Calculations on KAgHgS2 (space group No. 12) (-1.5% equibiaxial strain in (010)) with HSE06 yield a calculated lowest direct bandgap of 1.230 eV, a ΔE vs. the undeformed cell of 1.332 meV per atom and a direction-averaged in-plane stress σip (positive for tension) of -0.493 GPa.
With LMBJ, we obtain for BaHfSb2O8 (space group No. 12) a calculated lowest direct bandgap of 4.936 eV.